Q: What does LDA give for Ni2Te3 in R-3 (remark: doubtful: it includes the strain energy of another functional's geometry)?
A: The formation energy is -0.2 eV/atom.